When interstitial Mo (Mo_i) in MoWS4 (Cmm2, no. 35) (at the defect's most favorable μ limit) is calculated with r2SCAN+rVV10 with HSE06 band edges, the formation energy at the VBM for charge state +3 is 3.15 eV, the formation energy at the VBM for charge state +2 is 2.74 eV, the formation energy at the VBM for charge state +1 is 2.96 eV, the formation energy at the VBM for charge state 0 is 3.82 eV, the formation energy at the VBM for charge state -1 is 5.13 eV and the formation energy at the VBM for charge state -2 is 6.82 eV. When the (110) surface of Tb16B4Br23 (C2/m, no. 12) (outermost layer 3 Br (out of 9 Br), subsurface 5 Tb) is calculated with r2SCAN+rVV10, the workfunction is 3.44 eV. We ran PBE0 on the complex formed by N at the O position and N at the O position (N_O–N_O) in zircon-type ZrSiO4 (remark: the host may rearrange around N_O–N_O(+3)) and found that its trap level Et − Ev (+3/+1) is 2.27 eV. We ran DFT-r2SCAN on the (111) surface of half-Heusler BiPdY (F-43m, no. 216) (outermost layer Y, subsurface Pd) and found that its workfunction is 3.19 eV. We ran r2SCAN with HSE06 band edges on interstitial O (O_i) in HfSiO4 (I4_1/amd, no. 141) (at the defect's most favorable μ limit) (remark: further charges may be stable) and found that its defect formation energy at mid-gap is 2.86 eV. We ran DFT-r2SCAN on Al2GaCu3Se6 (C2, no. 5) and found that its average volume per atom is 21.7 Å³ per atom. When Ta as a dilute alloying solute in Hf3Te2 (I4/mmm, no. 139) is calculated with r2SCAN+rVV10 (remark: it replaces Hf; with a chemical potential of -0.29 eV for the replaced atom), the heat of solution with respect to the pure elemental solute is -0.02 eV. We ran RPA+ on HSE06's orbitals on vacancy-assisted diffusion of substitutional Se on As sites in zinc-blende GaAs (q = +2) (remark: The guest and the vacancy have formal charges of one sign, so they may repel, and be kept together only by the definition; The program warned of gap_may_close; this method missed its lab check) and found that its Em (3D) is 2.35 eV.